- rock-salt calcia, substitutional H on the O site (H_O), site fraction 1/27: MACE-MPA-0 (machine-learned potential) substitutional energy 4.62 eV